- TaMo7 (space group Im-3m): MACE-MPA-0 (machine-learned potential) longitudinal speed of sound in a polycrystal 6.371 km/s, transverse speed of sound in a polycrystal 3.135 km/s, elastic Debye temperature 415.8 K
- cubic LaAgAlIn (space group F$\bar{4}$3m): PBEsol longitudinal speed of sound in a polycrystal 3.530 km/s, transverse speed of sound in a polycrystal 1.514 km/s, elastic Debye temperature 180.5 K
- cubic cesium hexabromotungstate(IV) (space group Fm$\bar{3}$m): PBEsol longitudinal speed of sound in a polycrystal 2.025 km/s, transverse speed of sound in a polycrystal 1.130 km/s, elastic Debye temperature 117.2 K
- Y4Rh4Pb3Si (space group I4mm): PBEsol longitudinal speed of sound in a polycrystal 3.840 km/s, transverse speed of sound in a polycrystal 1.971 km/s, elastic Debye temperature 236.4 K
- monoclinic Sr$_5$Te$_3$SSe (space group Cm): PBEsol longitudinal speed of sound in a polycrystal 3.932 km/s, transverse speed of sound in a polycrystal 2.299 km/s, elastic Debye temperature 237.2 K
- cubic HfCo$_3$B (space group Pm$\bar{3}$m): BEEF-vdW longitudinal speed of sound in a polycrystal 5.785 km/s, transverse speed of sound in a polycrystal 3.155 km/s, elastic Debye temperature 464.1 K
- cubic magnesium hexafluorotitanate (space group Fm$\bar{3}$m): PET-MAD-S 1.6 (machine-learned potential) longitudinal speed of sound in a polycrystal 7.167 km/s, transverse speed of sound in a polycrystal 4.014 km/s, elastic Debye temperature 549.2 K
- monoclinic La$_2$HfZrN$_2$O$_4$ (space group C2): PBEsol longitudinal speed of sound in a polycrystal 6.269 km/s, transverse speed of sound in a polycrystal 3.451 km/s, elastic Debye temperature 477.6 K
- TiNb3W2Al2 (space group I4mm): PBEsol longitudinal speed of sound in a polycrystal 5.566 km/s, transverse speed of sound in a polycrystal 2.981 km/s, elastic Debye temperature 390.5 K
- Hg3PbSe4 (space group P-43m): GAM longitudinal speed of sound in a polycrystal 2.433 km/s, transverse speed of sound in a polycrystal 0.965 km/s, elastic Debye temperature 99.21 K
- Co7In (space group Fm-3m): PET-OMat-S (machine-learned potential) longitudinal speed of sound in a polycrystal 5.391 km/s, transverse speed of sound in a polycrystal 2.817 km/s, elastic Debye temperature 409.4 K
- SnSr6GeNF (space group F-43m): PBEsol longitudinal speed of sound in a polycrystal 4.298 km/s, transverse speed of sound in a polycrystal 2.679 km/s, elastic Debye temperature 293.8 K
- monoclinic Mg$_3$Cu$_6$Al$_2$Ga (space group C2/m): r2SCAN longitudinal speed of sound in a polycrystal 5.390 km/s, transverse speed of sound in a polycrystal 2.933 km/s, elastic Debye temperature 405.8 K
- AgAuCuVTe4 (space group P222): PBEsol longitudinal speed of sound in a polycrystal 2.591 km/s, transverse speed of sound in a polycrystal 1.411 km/s, elastic Debye temperature 154.4 K
- orthorhombic Al$_5$PAsSb$_3$ (space group Imm2): PBEsol longitudinal speed of sound in a polycrystal 5.224 km/s, transverse speed of sound in a polycrystal 2.905 km/s, elastic Debye temperature 325.5 K
- tetragonal TaV$_3$Rh$_4$ (space group I4/mmm): PBEsol longitudinal speed of sound in a polycrystal 5.921 km/s, transverse speed of sound in a polycrystal 3.021 km/s, elastic Debye temperature 420.3 K